DFT results

| crystal | symmetry | theory | mean Bader charge on lanthanum atoms [e] | mean Bader charge on copper atoms [e] | mean Bader charge on gallium atoms [e] |
|---|---|---|---|---|---|
| intermetallic LaCu₂Ga₂ | No. 139 | r2SCAN | 1.55 | -0.62 | -0.16 |